First-principles data

Within r²SCAN+rVV10, Ti<sub>4</sub>NbTe<sub>8</sub> (space group Cm) is found to have a bulk modulus of 49 GPa.
Y6Ga2N (space group Fm-3m) was studied in DFT (PBEsol), where its bulk modulus equals 68 GPa.
Within r²SCAN+rVV10, Ge<sub>3</sub>Te<sub>2</sub>I<sub>2</sub> (space group R-3m) is found to have a bulk modulus of 29 GPa.
K<sub>2</sub>Mo<sub>2</sub>O<sub>7</sub> (space group P-1) was studied in r²SCAN+U, where its bulk modulus equals 32 GPa.
Within DFT (r2SCAN), Ca2CdN (space group Cmcm) is found to have a bulk modulus of 44 GPa.
Ca<sub>2</sub>As (space group I4/mmm) was studied in DFT (r2SCAN), where its bulk modulus equals 41 GPa.
Within r²SCAN+rVV10, NaHoCl<sub>4</sub> (space group P-1) is found to have a bulk modulus of 27 GPa.
Ta<sub>3</sub>SiTe<sub>6</sub> (space group Pnma) was studied in r²SCAN+rVV10, where its bulk modulus equals 41 GPa.